DFT (PBEsol) predicts that a neutral N vacancy (site 1 of 5) in InAl4N5 [R3m] (40-atom cell, from the pure elements) has an energy of formation of 1.46 eV.

r2SCAN meta-GGA gives a neutral native scandium interstitial (Scᵢ) in ordered In₀.₂₅Ga₀.₂₅Sc₀.₅N [P3m1, trigonal] (32-atom cell, from the pure elements) an energy of formation of 2.73 eV.

SevenNet-0 (machine-learned potential) predicts that a neutral germanium monovacancy (VGe) in ordered Sn₀.₅Ge₀.₂₅Si₀.₂₅ [R3m, rhombohedral] (28-atom cell, from the pure elements) has an energy of formation of -0.28 eV.

DFT (PBE) predicts that a neutral selenium monovacancy (VSe) (next to 3 Mo) in ordered W₀.₅Mo₀.₅Se₂ [P6̄m2, hexagonal] (under -1.2% of biaxial strain in the (0001) plane, 24-atom cell, from the pure elements) (remark: doubtful: it includes the strain energy of another functional's geometry) has an energy of formation of 2.35 eV.